With DFT (r2SCAN), we obtain for the (111) surface of Cd2TiO4 (space group Pbam) a valence band maximum below the vacuum level of 5.9 eV.
With DFT (r2SCAN), we obtain for the (001) surface of BaSn2O5 (space group Pnma) a valence band maximum below the vacuum level of 5.9 eV.
Calculations on the (100) surface of SiSeS (space group P2_1/c) with r2SCAN+rVV10 yield a valence band maximum below the vacuum level of 6.5 eV.
With r2SCAN+rVV10, we obtain for the (001) surface of K3Ge(OH)S3·H2O (space group P-1) a valence band maximum below the vacuum level of 4.7 eV.
Calculations on the (201) surface of Ca3MgTe4 (space group Cmmm) with r2SCAN+rVV10 yield a valence band maximum below the vacuum level of 5.0 eV.
Calculations on the (010) surface of Ga16WTe8Se31 (space group Cm) with DFT (r2SCAN) yield a valence band maximum below the vacuum level of 5.9 eV.
With DFT (r2SCAN), we obtain for the (010) surface of Mg3ZnS4 (space group Pmn2_1) a valence band maximum below the vacuum level of 6.6 eV.
Calculations on the (010) surface of InRe4C14O14I3 (space group P-1) with r2SCAN+rVV10 yield a valence band maximum below the vacuum level of 6.1 eV.
Calculations on the (011) surface of Y3BiO7 (space group Cmcm) with DFT (r2SCAN) yield a valence band maximum below the vacuum level of 6.1 eV.
Calculations on the (100) surface of Sr2Ga2O5 (space group Pbca) with DFT (r2SCAN) yield a valence band maximum below the vacuum level of 5.0 eV.
With r2SCAN+rVV10, we obtain for the (102) surface of NdCuS2 (space group P2_1/c) (remark: 4f levels left out) a valence band maximum below the vacuum level of 4.7 eV.
With r2SCAN+rVV10, we obtain for the (100) surface of Tl2Mg3Cl8 (space group C2/m) a valence band maximum below the vacuum level of 6.1 eV.
With r2SCAN+rVV10, we obtain for the (010) surface of wolframite-type InNbO4 a valence band maximum below the vacuum level of 7.3 eV.
Calculations on the (100) surface of PtAs2 (space group Pa-3) with DFT (r2SCAN) yield a valence band maximum below the vacuum level of 5.3 eV.
Calculations on the (100) surface of LiBaLuS3 (space group C2/m) with DFT (r2SCAN) yield a valence band maximum below the vacuum level of 5.2 eV.
Calculations on the (0001) surface of SrBi2O6 (space group P-31m) with r2SCAN+rVV10 yield a valence band maximum below the vacuum level of 5.6 eV.